Calculated properties

At the r2SCAN+D3(BJ) level, Ti4S5Te3 (P3m1) shows a cell parameter a of 3.522 Å, a length of lattice vector c of 24.90 Å, a density ρ of 4.560 g cm⁻³, an average nearest-neighbour interatomic distance of 2.532 Å, a shortest Te–X distance (X in the first shell) of 2.724 Å and a maximum first-shell bond length around tellurium of 2.777 Å.
At the r²SCAN level, ZnHgSe2 (Cm) shows a cell parameter a of 15.46 Å, a b of 4.159 Å, a length of lattice vector c of 7.269 Å, a density ρ of 6.781 g cm⁻³, an average nearest-neighbour interatomic distance of 2.512 Å and a lattice angle β of the conventional cell of 117.4 deg.